DFT results

Formula; System; Functional; Remark; Highest harmonic wavenumber of H [cm⁻¹]; Bader charge of the hydrogen atom [e]
H interstitial in an amorphous In-Zn mixed oxide (In:Zn = 1:5 by moles of metal); H bound to a pair of Zn atoms at distances of 1.64 and 1.71 Å, q = -1, no O closer to H than the one at 2.54 Å; r2SCAN; "a learned potential made the glass; this method's wavenumbers just missed their lab check"; 1654; -0.42
interstitial H in amorphous InGaZnO4; charge -1, with H bonded to Zn at 1.62 Å, Ga at 1.83 Å, and 2.48 Å from the nearest O; r2SCAN; "a learned potential made the glass; this method's wavenumbers just missed their lab check"; 1598; -0.46
interstitial H in amorphous In-Ga-Zn oxide (In:Ga:Zn = 1:3:6); charge -1, with H bonded to Ga at 1.56 Å, Zn at 2.08 Å, and 2.40 Å from the nearest O; r2SCAN; "a learned potential made the glass; this method's wavenumbers just missed their lab check"; 1918; -0.41
O vacancy holding one H in amorphous In-Ga oxide (In:Ga = 1:2); H bound to a pair of Ga atoms at distances of 1.59 and 2.03 Å, q = +1, no O closer to H than the one at 2.39 Å; r2SCAN; "a learned potential made the glass; this method's wavenumbers just missed their lab check"; 1780; -0.43